First-principles data

YInGeS4 in P21, monoclinic, point defect Zr_Y, 1 of 4 replaced | DFT (r2SCAN) | total spin moment per cell: 1 μ_B | highest spin magnetic moment among all atomic sites: 0.494 μ_B
BaAu4As2(1 0 0) slab in C2/m, monoclinic, slab thickness = 12.0 Å | r2SCAN+D3(BJ)-ATM+SOC | WF: 3.99 eV